Compound; Space group; System; Functional; Net magnetic moment [μB per atom]
DyCoSi₃; I4mm, #107; same cell size and shape as DyIrSi₃; PBEsol+SOC; 0.91